Computed values

| crystal | space group | case | method | remark | result |
|---|---|---|---|---|---|
| Lu3Ga5O12 garnet | - | silicon incorporated on the gallium sublattice, Wyckoff position 24d at (0.38, 0, 0.25) | r²SCAN with HSE06 band edges | - | (0/+) donor level above the valence band 5.18 eV; (0/+) donor level below the conduction band 0.02 eV |
| SrZn2(AsO4)2 | P21/c | Zn on Sr's site, in the growth that favours it most | r²SCAN with HSE06 band edges | - | energy of defect formation with the Fermi level at the gap centre 1.45 eV |
| β-Si3N4 | P63/m | C on N's site next to interstitial H | HSE | - | E_bind for EF at the VBM (energy cost of separating the pair) -0.85 eV; E_bind for EF at midgap (energy cost of separating the pair) 2.19 eV; E_bind for EF at the CBM (energy cost of separating the pair) -0.34 eV; E_bind for neutral pair from neutral constituents (energy cost of separating the pair) 4.10 eV |
| VS | Cmcm | (010) surface, ending in S over 2 V | r²SCAN | - | occupied surface-state energy referenced to the valence band top 0.20 eV; lowest empty surface level below the bottom of the conduction band 0.27 eV; isotropic part of the surface stress tensor (positive for tension) 0.8 N/m |
| Ag6SiO4(SeO4) | I41/amd, no. 141 | chlorine incorporated on the oxygen sublattice, site multiplicity 16, Wyckoff letter h, frac. coords 0 0.06 0.82 | r²SCAN with HSE06 band edges | - | (0/+) donor level above the valence band 0.65 eV; (0/+) donor level below the conduction band 0.16 eV |
| YIrIn5(100) surface | P4/mmm, no. 123 | top layer YIrIn2, then 3 In | r²SCAN | - | vacuum work function 4.11 eV |
| SrCu2GeSe4 | Ama2 | Ge vacancy | r²SCAN with HSE06 band edges | further charges may be stable | (3−/2−) triple acceptor level above the valence band 1.48 eV; (3−/2−) triple acceptor level below the conduction band 0.22 eV |
| BiInTe2(10-11) surface | R3m, no. 160 | top layer a half layer of Bi, then Te | r²SCAN+rVV10 | - | vacuum work function 4.22 eV |